HfTiTe$_{4}$ [P2/c]
functional: r²SCAN+rVV10
theoretical band gap: 0.00 eV